Computed values

Task: estimate the LAK on r2SCAN geometries result for an O atom (neighbours Ga at 1.90 Å (which has 3 O), Ga at 1.91 Å (4 O), Ga at 1.93 Å (4 O); 2.35 Å from the defect) at an O vacancy (charge +1; the missing O was bonded to 1 In, 1 Ga and 1 Zn; nearest metals Ga at 1.7 Å, Zn at 1.9 Å, In at 2.3 Å, Ga at 2.8 Å and Ga at 3.3 Å) in low-density a-InGaZnO$_4$ model with ρ = 5.53 g·cm⁻³ (remark: not checked against measurements; a learned potential made the glass; this form is never the stable one in HSE06).
Answer: isotropic hyperfine interaction constant of the ¹⁷O nucleus -57.8 MHz, smallest-magnitude ¹⁷O A-tensor principal component -45.6 MHz, principal ¹⁷O HFCC (middle in magnitude) -46.1 MHz and ¹⁷O hyperfine principal value (largest in magnitude) -81.8 MHz

Task: estimate the a collision-limit estimate on ωB97M(2)//PBE0-D3(BJ) with Lindemann falloff result for the gas-phase reaction MoBr3 → MoBr2 + Br (remark: not checked against measurements).
Answer: log k upper limit (base 10, k in s⁻¹) at 300 °C and 100 Pa N$_2$ -16.1

Task: estimate the rev-vdW-DF2//r2SCAN+rVV10 result for MoOCl4 adsorbed on amorphous SiO2 with 2.1 OSiMe3 and 2.1 OH per nm² (coverage 0.69 per nm², intact) (remark: not checked against measurements; one small patch, and a learned potential made the glass; the surface is metastable, as it has a lower form).
Answer: adsorption energy (negative if bound) -0.54 eV

Task: estimate the r2SCAN+rVV10 result for a free-standing (111) slab of monoclinic (P21/c) HfO$_2$ with 5 cation layers (with 1 × (3 O replaced by 2 N) on each face per 49 Å² cell) (remark: not checked against measurements; the k-mesh can miss a band edge).
Answer: electron affinity E$_{vac}$ − E$_C$ (bulk E$_C$, avg. of both faces) 2.09 eV

Task: estimate the r2SCAN+rVV10 result for the removal of one surface atom as NH3(g) on β-Si$_3$N$_4$(0001) (F: 6.0 nm⁻², NH: 6.0 nm⁻²) plus 0.7 adsorbed HF per nm² (1.50 nm² cell) (remark: not checked against measurements; an upper bound).
Answer: removal energy of the most easily removed site found, with surface species providing any ligands 6.96 eV

Q: What does r2SCAN on r2SCAN+rVV10 geometries give for one triplet O2 molecule in Si$_{28}$B$_6$P$_4$O$_{75}$ glass (a borophosphosilicate with Si, B and P in the atomic proportions 14:3:2) (at one cell's lowest site, centred 3.11 Å from the nearest atom of the undisturbed glass, closest contact O to O 3.05 Å) (remark: not checked against measurements; the glass is a bond-switching model; the search can miss sites where the gas takes an electron or reacts)?
A: The solution energy (relative to the free gas, negative if bound) is -0.09 eV.

Q: What does r2SCAN+rVV10 give for an In atom (in C2H6In; bonded to 2 C, and to 3 Ru of the surface) of the adsorbed product of the step InMe3 → InMe2* + Me* on bare Ru(0001) (coverage 0.99 per nm²) (remark: the product may have lower forms)?
A: The bonded In–C distance is 2.19 Å, the shortest adsorbate–surface In–Ru distance is 2.77 Å, the max. In-Ru bond length (adsorbate-substrate) is 3.05 Å and the height along the surface normal, measured from the adsorbate-free slab's topmost heavy atom is 2.4 Å.

Q: What does r2SCAN-D4//ωB97X-D3(BJ) give for the gas-phase dissociative ionization e⁻ + Ru(acac)(CO) → Ru(CO)⁺ + acac + 2 e⁻ (acac: acetylacetonato) (remark: not checked against measurements)?
A: The thermodynamic threshold (T = 0 K) is 11.68 eV.